Calculated properties

Task: estimate the ωB97X-D3(BJ) result for gaseous AlMe(dmae) (name: (2-dimethylaminoethoxo)(methyl)aluminium).
Answer: zero-point vibrational energy (ZPVE) 4.973 eV

Task: estimate the LC-ωPBE-D3(BJ)/SMD//B3LYP-D4 with no outer waters result for the aqueous equilibrium [MoO3(OH)]⁻ + C6H8O7 ⇌ [MoO2(C6H6O7)(OH)]⁻ + H2O (ligand, in any protonation state: citrate) (remark: not checked against measurements, and ωB97M-V/SMD's mean absolute error on binding constants is 8.1 log units).
Answer: logarithm of the equilibrium constant (log_10 K) at 25 °C 7.5

Q: What does r2SCAN+rVV10 give for the reaction O-H* + GaMe3 → O-GaMe2* + CH4 (first ligand exchange) on hydroxylated monoclinic HfO2(001), with 7.6 bridging OH per nm² (1.06 nm² cell) (remark: not checked against measurements)?
A: The binding energy of the reactant to the surface (negative if bound) is -1.21 eV, the reaction energy from separated reactants to separated products is -1.26 eV, the net energy change from isolated reactants to isolated products at the most favorable site examined is -2.12 eV, the energy of the adsorbed products relative to the separated reactants, prior to desorption is -1.45 eV and the E$_{des}$ of the gas-phase product is 0.19 eV.

Q: What does r2SCAN ΔSCF on r2SCAN+rVV10 geometries give for an N atom (bonded to 2 C and Sn, and to Ga of the surface; one of 2 alike) of intact adsorbed Sn(NMe2)4 on a-InGaZnO$_{4}$ with OH coverage of 6.9 nm⁻² (adsorbed at an areal density of 0.86/nm²) (remark: its lab check passed, but had no case like this; one small patch, and a learned potential made the glass; the surface is metastable, as it has a lower form; at best metastable, as a reacted form is lower)?
A: The N 1s core-level binding energy (CLBE, from the surface's pre-adsorption vacuum level, aligned to one measured peak) is 403.80 eV.

Q: What does r2SCAN ΔSCF on r2SCAN+rVV10 geometries give for a C atom (bonded to 3 H and N; one of 2 alike) of intact adsorbed SiMe3(NMe2) on pristine W(110) (adsorbed at an areal density of 0.88/nm²) (remark: its lab check passed, but had no case like this)?
A: The C 1s core-level binding energy relative to E$_{F}$ (calibrated against one experimental peak) is 285.74 eV.

Task: estimate the PBEsol ΔSCF on HSE06 geometries result for a Si atom (bonded to 3 O at 1.61 to 1.64 Å and 1 Si at 2.40 Å; 1.2 Å from the defect's centre; 3.3 Å into the amorphous SiO2 from the interface) at an O vacancy (charge 0; 2.7 Å into the amorphous SiO2 from the interface) in a stack of SiO$_{2}$/Si(001) stack (structure 3) (remark: atoms' shifts narrowly missed their lab check; one small model of the interface; the frozen core made Si's shifts 12% too large in test molecules; includes this model's interface dipole).
Answer: Si 2p core-level binding-energy shift ΔE$_{B}$ from the average peak position inside the pristine silicon 2.87 eV, initial-state term of the Si 2p XPS chemical shift, measured from the mean peak position within the Si layer of the defect-free model 1.15 eV and total minus initial-state Si 2p binding energy shift, both relative to the interior average of the defect-free Si 1.72 eV

Q: What does TASK on r2SCAN+rVV10 geometries give for a shorted capacitor of tetragonal (P4mm) PbTiO3 (001) between SrO-ended SrRuO3(001) electrodes (25 cation planes thick, ending in TiO2, cubic perovskite SrRuO3 strained to fit the film, abrupt single-domain model) (remark: the same calculation in HSE06 missed its lab check; sensitive to spin; carriers spilled into the film in r2SCAN+rVV10, so barriers and fields reflect a pinned band edge, not the interface)?
A: The Schottky barrier for electrons Φ$_{Bn}$ (P away from the contact) is 2.02 eV, the Φ$_{n}$ (P pointing toward the interface) is -0.31 eV, the Schottky barrier for holes Φ$_{Bp}$ (P away from the contact) is 0.45 eV and the E$_{F}$ − E$_{V}$ at the interface that the polarisation points towards is 2.78 eV.

Task: estimate the transition-state theory on RPBE with r2SCAN+rVV10's prefactor result for a single Al adatom at a B step (with a triangular microfacet), with Si in every second site of its edge, of Al(111) (remark: the same calculation in r2SCAN+rVV10 missed its lab check on barriers; a lower route may have been missed; the added element's arrangement is assumed).
Answer: step-edge diffusion hop rate per path along the lower side of the step at 25 °C 6.3e+06 s⁻¹, step-edge diffusion hop rate per path along the lower side of the step at 100 °C 9.1e+07 s⁻¹, step-edge diffusion hop rate per path along the lower side of the step at 250 °C 1.9e+09 s⁻¹ and step-edge diffusion hop rate per path along the lower side of the step at 400 °C 1e+10 s⁻¹

Task: estimate the ωB97X-D3(BJ) result for gaseous Zr(NEtMe)⁻ (triplet, anion of: (ethylmethylamido)zirconium).
Answer: charge on the Zr atom from Hirshfeld population analysis (HPA) -0.59 e, Hirshfeld fragment charge q(NEtMe) -0.41 e, Hirshfeld ρ$_{s}$(Zr) 1.94 and spin population on the NMeEt fragment from Hirshfeld analysis 0.06

Task: estimate the ωB97M-V//ωB97X-D3(BJ) result for loss of CO from gas-phase Rh(CO)$_{2}$⁺ to form Rh(CO)⁺ (remark: not checked against measurements; unsure, as CCSD(T) disagrees; a ground state's spin is unsure).
Answer: D(0 K) 1.26 eV

Q: What does r2SCAN+rVV10 give for tricarbonyl(2,3-dimethylbutadiene)ruthenium adsorbed on Ru(0001), with a full layer of H in fcc hollows (coverage 0.99 per nm², intact) (remark: not checked against measurements)?
A: The E$_{slab}$+ads − E$_{slab}$ − E$_{ads}$,free is -0.69 eV.

Q: What does r2SCAN ΔSCF on r2SCAN+rVV10 geometries give for a surface Ge atom (bonded to 3 Ge, and to N of the adsorbate; 0.5 Å below the adsorbate-free surface's top heavy atom; one of 2 alike) beside the adsorbed product of the step Hf(NMe2)4 → Hf(NMe2)3* + NMe2* on bare Ge(100) in the p(2×2) buckled-dimer reconstruction (adsorbed at an areal density of 0.78/nm²) (remark: its lab check passed, but had no case like this; a 3p hole stands in for the 3d one; the product may have lower forms)?
A: The Ge 3d5/2 core-level binding energy (CLBE, from the surface's pre-adsorption vacuum level, aligned to one measured peak) is 33.88 eV, the Ge 3d5/2 chemical shift referenced to the substrate's own Ge 3d5/2 line is 0.08 eV, the Ge 3d5/2 core-level shift excluding final-state screening, relative to the same line of the substrate is -0.07 eV and the final-state component of the Ge 3d5/2 CLS (referenced to the substrate line) is 0.15 eV.

Task: estimate the r2SCAN + Boltzmann transport result for Rh/Si-terminated B20 RhSi(100) with a flat, clean surface (cut with its top layer 0.89 Å above the next (Rh/Si) layer, primitive surface cell) (remark: this method missed its lab check on pure metals; leaves out conduction by topological surface states).
Answer: 1 - p (0 for a specular surface) 0.187, surface-scattering contribution to the resistivity–thickness product per surface, thick-film limit, averaged over current directions 24.63 μΩ cm nm, excess resistivity–thickness product per surface in the thick-film limit, along the less resistive of two orthogonal in-plane directions 23.49 μΩ cm nm, Δρ·d per surface (thick-film limit, current along the higher-resistivity of two orthogonal in-plane axes) 25.78 μΩ cm nm, diffuse scattering fraction 1 - p before relaxation (0 for specular scattering) 0.188 and surface-scattering contribution to the resistivity–thickness product per surface, thick-film limit, for fully diffuse scattering (p = 0) 131.45 μΩ cm nm

Q: What does PBEsol on r2SCAN+rVV10 geometries give for SrTiO$_{3}$ (perovskite, 8 f.u. cell, 1 Y in place of Sr, 1 Al in place of Ti) (one special quasirandom structure, stress-free, space group P1, pseudo-cubic axes ordered a ≤ b ≤ c) (remark: not checked against measurements)?
A: The mean Z*$_{aa}$(O) is -3.05 e, the bb component of the Born effective charge tensor averaged over O sites is -3.06 e and the average c-axis Born charge of oxygen is -2.97 e.

Task: estimate the r²SCAN result for a Zn atom (bonded to 4 O at 1.91 to 2.03 Å) (the 3rd highest in coupling of 3 such) in amorphous In-Zn oxide (In:Zn = 1:1) (defect-free, quenched sample 1) (remark: such values missed their lab check; a learned potential made the glass).
Answer: C_Q(⁶⁷Zn) -18.1 MHz and η$_{Q}$ 0.60

Task: estimate the r2SCAN+rVV10//rev-vdW-DF2 result for the surface reaction Al(CH$_{3}$CH(CH$_{2}$)CH$_{3}$)F$_{2}$(ads) → AlF$_{2}$(ads) + CH$_{3}$CH(CH$_{2}$)CH$_{3}$(ads) on the Al termination of Al$_{3}$Ta(110) (remark: the same calculation in rev-vdW-DF2 missed its lab check; an earlier saddle may be higher).
Answer: intrinsic activation energy of the surface step, from the adsorbed reactant 1.11 eV and energy of the activated complex relative to the reactant in the gas phase -1.44 eV

Q: What does r²SCAN give for a defect pair of Si-site Hf and an O monovacancy in α-quartz silicon dioxide (total magnetization (μB): 0 for q = 0, 1 for q = -1) (remark: the same atoms are lower as another defect; such barriers missed their lab check, and real ones can be far lower)?
A: The classical e⁻ capture barrier (CCD curve crossing, q$_{initial}$ = 0) is 0.07 eV and the Marcus electron-capture barrier, q = 0 is 0.07 eV.

Q: What does rev-vdW-DF2 give for HCN/Rh(111)?
A: The shortest C-Rh distance (adsorbate C, surface Rh) is 2.02 angstrom, the shortest N-Rh distance (adsorbate N, surface Rh) is 1.99 angstrom, the r(C–H) within the adsorbate is 1.10 angstrom and the r(C–N) within the adsorbate is 1.31 angstrom.

Q: What does HSE give for missing O atom near the interface of amorphous ZrO$_{2}$ with amorphous Al$_{2}$O$_{3}$ (4.2 Å from interface 1 in a-ZrO$_{2}$, coordinated by 3 Zr) (remark: one site in one model; the glass itself may hold the carrier; a nearby site is lower; a lower state of another sort isn't counted; a lower structure may be missing; this method missed its lab check; includes rebonding)?
A: The vertical charge transition level above the VBM of amorphous ZrO$_{2}$ (charge +1 → +2) is 2.78 eV, the Franck-Condon relaxation energy in charge state +2 after the vertical transition from +1 is 1.44 eV and the mass-weighted structural difference between the equilibrium geometries in charge states +2 and +1 is 4.5 amu^½ Å.

Task: estimate the HSE06-D3(BJ)//r2SCAN+rVV10 result for the etch step (*Si)3SiF + FNO(g) → (*Si)2SiF2 + *Si(NO) (FNO breaking the Si-Si back bond) on (111) surface of silicon with one F atop every top-layer Si atom (1.15 nm² supercell) (remark: r2SCAN+rVV10 missed its lab check on barriers; a lower path may exist; a structure isn't fully relaxed; the path was followed in a higher electronic state).
Answer: energy of the TS referenced to the separated reactants -0.05 eV

Task: estimate the a collision-limit estimate on ωB97M(2)//PBE0-D3(BJ) result for the gas-phase reaction InH3(AsH3) → InH3 + AsH3 (remark: not checked against measurements).
Answer: log₁₀ of the upper-bound high-pressure-limit rate coefficient in s⁻¹ at 200 °C 12.0, log₁₀ of the upper-bound high-pressure-limit rate coefficient in s⁻¹ at 300 °C 12.6 and log₁₀ of the upper-bound high-pressure-limit rate coefficient in s⁻¹ at 400 °C 13.0

Task: estimate the transition-state theory on rev-vdW-DF2//r2SCAN+rVV10 result for Mo(CO)6 adsorbed on a full inhibitor layer of methanesulfonic acid (bound by MeSO3H → CH3SO3* + ½ H2; 5.9 per nm²) on bare Mo(110) surface (1.54 nm² slab cell, gas phase at 10 Pa) (remark: not checked against measurements; with estimated vibrations).
Answer: log10 θ$_{eq}$ of the intact molecule at 250 °C, neglecting reactions -9.6

Q: What does LDA on r2SCAN+rVV10 geometries give for wurtzite AlN with a nitrogen vacancy at a 180° domain wall on the (10$\bar{1}$0) plane (zigzag inversion domain boundary IDB*, +4% biaxial strain in the basal plane, charge state +1, one defect per 94 Å² of wall area) (remark: not checked against measurements; uncorrected for its images' field, which can attract the wall)?
A: The binding energy of the defect to the domain wall, positive for attraction is 0.144 eV and the abs(ΔE) between the two domains is 0.000 eV.

Q: What does transition-state theory on r2SCAN+rVV10 give for the reaction O-[C5H13O2Si]* + MoO2Cl2 → O-MoO2Cl* + [C5H13O2Si]Cl at a full inhibitor layer of trimethoxy(propyl)silane (bound by Si(nPr)(OMe)3 + H* → SiC5H13O2* + CH4O; 1.8 per nm²) on TiN(111) covered by a complete O layer continuing the N sublattice, with H on one third of the O atoms (1.62 nm² slab cell, gas phase at 10 Pa) (remark: not checked against measurements; a surface atom is drawn up, over an unknown barrier; from a constrained structure, not a true saddle; other bonds change too; the adsorbed precursor is ionized, so this holds only at about one per cell; with estimated vibrations)?
A: The base-10 logarithm of the Arrhenius A factor for reaction from the adsorbed precursor state in s⁻¹ at 400 °C is 12.0 and the log10 k$_{fwd}$ (k$_{fwd}$ in s⁻¹, adsorbed reactant) at 400 °C is 5.3.